Calculated properties

Formula	Space group	Case	Functional	Remark	Result
monoclinic ordered NbAs0.75P0.25	C2	-	PET-MAD-S 1.6 (machine-learned potential)	-	energy of formation -0.86 eV per atom
orthorhombic calcium diantimonide (CaSb2)	Cmcm	neutral Ca vacancy, 30 atoms/cell	r²SCAN+D4	-	density of states within about 0.4 eV of the Fermi level 0.332 states/eV per atom
ilmenite sodium bismuthate	R-3	Ag substituting for Na, 1 in every 6 substituted	r2SCAN	-	lattice constant a 5.612 Å; lattice constant c 15.84 Å; mean distance from the doped site to its 6 nearest neighbours 2.458 Å; change in volume per atom 0.593 %
monoclinic CuGaO8W2	P2	N substituting for O (site 4 of 4), 1 in every 16 substituted	PBEsol	-	net spin moment of the cell 1 μB; largest spin moment on one atom 0.383 μB
rhombohedral ordered LiCl0.5I0.5 (11-20)	R-3m	slab thickness = 8.0 Å	PBE	-	mean distance to the nearest neighbour 2.460 Å; distance between the film's outermost nuclei 7.255 Å; shortest distance between two atoms 2.323 Å
monoclinic Al2Ga2O8Si	Cm	Hg substituting for Al (6-fold site), 1 in every 4 substituted	PBEsol+D3(BJ)	doubtful	net spin moment of the cell 0.500 μB; largest spin moment on one atom 0.108 μB
2H-silicon carbide	P63mc	neutral interstitial Li atom, 36 atoms/cell	PBE	doubtful	net spin moment of the cell 0.406 μB; largest spin moment on one atom 0.006 μB
orthorhombic BiF2N2V	Cmmm	-	PBE	-	lattice constant a 6.737 Å; lattice constant b 7.548 Å; lattice constant c 3.363 Å; density 6.329 g/cm³; mean distance to the nearest neighbour 2.000 Å; shortest distance between two atoms 1.835 Å
rhombohedral AuPd	R-3m	Ag substituting for Pd, in-plane biaxial strain of +0.8%, (0001) orientation (pseudocubic {111}), 1-in-16 substitution	PBEsol	-	density of states within about 0.4 eV of the Fermi level 0.609 states/eV per atom
trigonal Hg2S2SeZn (11-20)	P3m1	slab thickness = 6.2 Å	PBE	-	mean distance to the nearest neighbour 2.453 Å; distance between the film's outermost nuclei 4.805 Å; shortest distance between two atoms 2.312 Å
orthorhombic Ge2NiTi (100)	Pmn21	slab thickness = 7.7 Å	PBE	-	density of states within about 0.2 eV of the Fermi level 0.614 states/eV per atom
rhombohedral B2NP (11-20)	R3m	slab thickness = 7.2 Å	PBEsol	-	mean distance to the nearest neighbour 1.630 Å; distance between the film's outermost nuclei 6.609 Å; shortest distance between two atoms 1.475 Å
wurtzite CuCl	P63mc	(11-20) surface, 7.5 Å film	PBEsol	-	mean distance to the nearest neighbour 2.235 Å; distance between the film's outermost nuclei 5.538 Å; shortest distance between two atoms 2.223 Å
rock salt lanthanum arsenide	-	neutral As vacancy, in the arsenic-rich limit, using a cell of 54 atoms	PBEsol	-	defect formation energy 2.94 eV
tetragonal CSi3	P-4m2	Co substituting for Si (next to 4 Si), 1 in every 24 substituted	r2SCAN	-	density of states within about 0.4 eV of the Fermi level 0.194 states/eV per atom
rhombohedral Al5InN6	R3	-	LDA	-	theoretical widest gap near the Fermi level 3.053 eV; theoretical gap between filled and empty levels 3.053 eV